crystal, case, method, remark, result
Si(100)-2×1 surface with one NH2 and one H per dimer and all NH2 groups aligned on one side of the row, "reaction N-H* + AlMe2(OiPr) → N-AlMe(OiPr)* + CH4 (first ligand exchange), lateral cell size 1.18 nm²", r²SCAN+rVV10, not checked against measurements, "ΔE_ads of the pre-reaction complex (negative when bound) -1.61 eV; E(separated products) − E(separated reactants) -1.41 eV; reaction energy at the best site found, after byproduct desorption and relative to the separated reactants -2.28 eV; energy of reaction with all products still adsorbed, relative to the isolated reactants -1.62 eV; ΔE for desorption of the volatile product 0.22 eV"
α-cristobalite SiO2(101) with 4.9 Q3 silanols per nm², "etch step (*CH2)2(*O)SiF + H(g) → (*CH2)(*O)SiF• + *CH3 (H• breaking the Si-C back bond, from the C side; CH2 in place of two of the site's O neighbours), A = 1.63 nm² per surface cell", ωB97M-V//r²SCAN+rVV10 with a CCSD(T) cluster correction, not checked against measurements, ΔE_ads before reaction (negative if bound) 0.01 eV